[r²SCAN on HSE06 geometries] 3C-carborundum [F-43m, no. 216], aluminum atom occupying a silicon lattice site paired with a boron atom occupying a carbon lattice site, 3C polytype, charge -1, spin 1/2, about C3v symmetry, nucleus: Si with 4 C at 1.86 to 1.90 Å, 4.89 Å from the atom with the most spin, mean of 3 alike: atomic spin population (Voronoi partitioning) = 0.007 electrons
[HSE06] HfZrO4 [Pc], Cr on Hf's site, polar orthorhombic phase, Hf and Zr in alternate (001) planes, charge -1, spin 3/2, about C1 symmetry, nucleus: Cr with 6 O at 1.94 to 2.21 Å, part of the defect and with the most spin: atomic spin population (Voronoi partitioning) = 2.893 electrons, integrated s spin density inside the atomic PAW sphere = 0.024 electrons, PAW-sphere p spin population of the atom = 0.025 electrons, d-orbital spin population in the atom's PAW sphere = 2.843 electrons
[HSE06] monoclinic hafnium(IV) oxide, sulfur atom occupying an oxygen lattice site paired with a tungsten atom occupying a hafnium lattice site, charge 0, spin 1, on the O site with 3 Hf at a mean 2.08 Å, about C1 symmetry, nucleus: Hf with 7 O at 2.04 to 2.25 Å, 3.34 Å from the atom with the most spin: atomic spin population (Voronoi partitioning) = 0.005 electrons, d-orbital spin population in the atom's PAW sphere = 0.004 electrons
[PBEsol on HSE06 geometries] cubic diamond (carbon), substitutional ruthenium, charge -1, spin 1/2, about C3v symmetry, nucleus: Ru with 12 C at 1.81 to 2.58 Å, part of the defect and with the most spin: atomic spin population (Voronoi partitioning) = 0.236 electrons
[HSE06] diamond cubic elemental silicon, substitutional selenium paired with substitutional tellurium, charge +1, spin 1/2, about C3v symmetry, nucleus: Si with 4 Si at 2.36 Å, 5.81 Å from the atom with the most spin, mean of 6 alike (remark: probably depends on the cell's size; sensitive to the k-mesh): atomic spin population (Voronoi partitioning) = 0.007 electrons, integrated s spin density inside the atomic PAW sphere = 0.002 electrons, PAW-sphere p spin population of the atom = 0.001 electrons
[HSE06] hexagonal La2O3 [P-3m1], Al on La's site next to a vacancy of O, charge -2, spin 1, on the O site with 4 La at a mean 2.39 Å, about C1 symmetry, nucleus: La with 6 O at 2.38 to 2.84 Å, with the most spin (remark: the ground state is unsure; probably depends on the cell's size): atomic spin population (Voronoi partitioning) = 0.178 electrons, integrated s spin density inside the atomic PAW sphere = 0.002 electrons, PAW-sphere p spin population of the atom = 0.008 electrons, d-orbital spin population in the atom's PAW sphere = 0.059 electrons, atomic f spin population ρf (PAW sphere) = 0.012 electrons
[r²SCAN on HSE06 geometries] zinc-blende Si0.5Ge0.5 [F-43m, no. 216], tantalum atom occupying a silicon lattice site, an ordered alloy, charge -1, spin 1, about Td symmetry, nucleus: Si with 4 Ge at 2.39 to 2.40 Å, 7.87 Å from the atom with the most spin, mean of 12 alike: atomic spin population (Voronoi partitioning) = 0.002 electrons
[r²SCAN on HSE06 geometries] alpha-aluminum(III) oxide, carbon atom occupying an oxygen lattice site paired with a germanium atom occupying an aluminum lattice site, charge 0, spin 1/2, about C1 symmetry, nucleus: C with 1 Ge at 1.83 Å and 3 Al at 1.91 to 2.03 Å, part of the defect and with the most spin: atomic spin population (Voronoi partitioning) = 0.744 electrons
[PBEsol on HSE06 geometries] rock-salt magnesium monoxide, manganese atom occupying a magnesium lattice site, charge +2, spin 3/2, about Oh symmetry, nucleus: Mn with 6 O at 1.93 Å, part of the defect and with the most spin: atomic spin population (Voronoi partitioning) = 2.736 electrons
[r²SCAN on HSE06 geometries] diamond-cubic Ge [Fd-3m], Ag on Ge's site, at the measured lattice, charge -2, spin 1/2, about Cs symmetry, nucleus: Ge with 3 Ge at 2.41 to 2.45 Å and 1 Ag at 2.43 Å, 3.95 Å from the atom with the most spin, mean of 2 alike (remark: probably depends on the cell's size; sensitive to the k-mesh): atomic spin population (Voronoi partitioning) = 0.052 electrons
[HSE06] monoclinic ZrO2 [P21/c], Sr on Zr's site next to Ta on Zr's site, charge 0, spin 1/2, about C1 symmetry, nucleus: Ta with 7 O at 1.86 to 2.26 Å, part of the defect, 3.92 Å from the atom with the most spin (remark: this charge is never the stable one): atomic spin population (Voronoi partitioning) = 0.000 electrons
[PBEsol on HSE06 geometries] cubic Y2O3 [Ia-3], Al on Y's site, charge +1, spin 1/2, on the Y site with 6 O at a mean 2.28 Å, about C1 symmetry, nucleus: Y with 6 O at 2.23 to 2.40 Å, 2.34 Å from the atom with the most spin: atomic spin population (Voronoi partitioning) = -0.005 electrons